First-principles data

Within RPBE, an As dangling bond, one As, one Ga and one In backbond, near the Al2O3/In0.5Ga0.5As(001) interface with As-terminated In0.5Ga0.5As (1.4 Å into the In0.5Ga0.5As from interface 2, the lower As-terminated (001) face of In0.5Ga0.5As against Al2O3, total charge 0, reaction: among the atoms of As-H + HF, a step that breaks As-H, As-H and Al-F and forms As-F and H-H) (remark: one path at one site in one model; a more direct path may be much lower; the end is hardly a minimum; the climb out of an intermediate well exceeds this barrier; more than one step, with one saddle converged; no saddle lies above both ends; not checked against measurements) is found to have a reverse energy barrier of 0.00 eV.